DFT results

Crystal  Symmetry  System  Method  Result
Ba2 Cu1 Zn1  Amm2  -  HSE12  calculated band-gap energy 0.00 eV
Au1 La2 P4 Pd3  P4̄m2  neutral P antisite on the Au site (PAu), 40-atom cell, μ_i = μ_i(pure element)  r²SCAN  E_f 1.04 eV